First-principles data

r2SCAN predicts that a 2D slab of WSeTe (two layers, parallel, Se over Te) has a calculated smallest direct gap of 0.859 eV.
rSCAN gives a 2D slab of hafnium diselenide (two layers, turned 180°, Se over a hollow) a calculated smallest direct gap of 1.202 eV.
HSE03 predicts that a 2D slab of SnSSe (two layers, parallel, S over S) has a calculated smallest direct gap of 1.716 eV.
HSE06@PBE gives a sheet of InGaS2 (two layers, parallel, S over S) a calculated smallest direct gap of 2.486 eV.
PBE+D3(BJ) gives a sheet of PtSe2 a calculated smallest direct gap of 1.580 eV.
LDA (VWN) predicts that a 2D slab of gallium telluride has a calculated smallest direct gap of 1.801 eV.
HSE06 predicts that a 2D slab of Ge2SbBiSe5 has a calculated smallest direct gap of 1.087 eV.
HSE03 predicts that a 2D slab of indium monotelluride (two layers, parallel, Te over a hollow) has a calculated smallest direct gap of 1.495 eV.
LDA gives a 2D slab of bismuth telluride (two layers, parallel, Te over Bi) a calculated smallest direct gap of 0.703 eV.
PBEsol predicts that a sheet of MoTe2 (two layers, turned 180°, Te over a hollow) has a calculated smallest direct gap of 1.107 eV.
rev-vdW-DF2 gives a 2D slab of GST124 (two layers, turned 180°, Te over Te) (remark: doubtful: the gap is so narrow that the bands may be crossed or inverted) a calculated smallest direct gap of 0.215 eV.
LDA predicts that a 2D slab of tin disulfide (two layers, turned 180°, S over S) has a calculated smallest direct gap of 1.526 eV.
PBE+D3(BJ) predicts that a sheet of InS (two layers, turned 180°, S over In) has a calculated smallest direct gap of 1.450 eV.
HSE06@PBE predicts that a sheet of WS2 (two layers, turned 180°, S over S) has a calculated smallest direct gap of 2.477 eV.
PBE+D3 gives a 2D slab of indium monoselenide (two layers, turned 180°, Se over In) a calculated smallest direct gap of 1.159 eV.
HSE06@PBE predicts that a 2D slab of MoSeTe has a calculated smallest direct gap of 1.960 eV.
LDA gives a 2D slab of PtSSe (two layers, parallel, Se over Se) a calculated smallest direct gap of 0.896 eV.
PBE+D3(BJ) predicts that a sheet of Y2Te2Se (two layers, parallel, Te over Y) has a calculated smallest direct gap of 1.288 eV.
HSE06@PBE gives a 2D slab of gallium(II) sulfide (two layers, parallel, S over S) a calculated smallest direct gap of 3.399 eV.
LDA (VWN)+SOC predicts that a 2D slab of molybdenum disulfide (two layers, parallel, S over S) has a calculated smallest direct gap of 1.689 eV.
SCAN predicts that a 2D slab of thallium(I) oxide (two layers, turned 180°, Tl over Tl) has a calculated smallest direct gap of 0.803 eV.
PBE0@PBE predicts that a 2D slab of Bi2Se2Te (two layers, parallel, Se over Se) has a calculated smallest direct gap of 2.160 eV.
HSE06@PBE gives a 2D slab of hafnium disulfide a calculated smallest direct gap of 3.159 eV.
WC predicts that a sheet of BiSbSeTe2 (two layers, parallel, Te over Te) has a calculated smallest direct gap of 0.705 eV.
HSE06 predicts that a 2D slab of ZrSSe has a calculated smallest direct gap of 2.044 eV.
HSE06 predicts that a sheet of Bi2Te2Se has a calculated smallest direct gap of 1.720 eV.
HSE06@PBE predicts that a 2D slab of ordered AlTe0.5Se0.5 (two layers, parallel, Se over Te) has a calculated smallest direct gap of 2.467 eV.
PBE+D3(BJ) predicts that a 2D slab of BiAsSe2Te (two layers, turned 180°, Te over Bi) has a calculated smallest direct gap of 0.558 eV.
HSE06 predicts that a 2D slab of Zn2PBr has a calculated smallest direct gap of 1.275 eV.
r²SCAN+D3(BJ) predicts that a 2D slab of GaInSeTe (two layers, parallel, Te over In) has a calculated smallest direct gap of 1.513 eV.
HSE06 predicts that a 2D slab of MoSTe (two layers, parallel, Te over S) has a calculated smallest direct gap of 0.807 eV.
HSE06@PBE gives a 2D slab of lead bromide a calculated smallest direct gap of 4.030 eV.